Simulation summary

With DFT-r2SCAN, we obtain for Zr3Co in Cmcm a magnetic moment per atom of 0.0 μB per atom. Calculations on SBr₄ in No. 215 with r2SCAN+D4 yield a magnetic moment per atom of 0.0 μB per atom.